clean (110) surface of RuAl, surface Ru atom (bonded to 6 Al and 4 Ru, and to Br of the adsorbate; 0.1 Å above the adsorbate-free surface's top heavy atom; one of 4 alike) beside intact adsorbed TiBr4, coverage 1.00 per nm² / RPBE ΔSCF on r2SCAN+rVV10 geometries (remark: its lab check passed, but had no case like this; partly dissociated, with a bond stretched by over 18%; at best metastable, as a reacted form is lower) / Ru 3d5/2 BE shift from the substrate signal -0.04 eV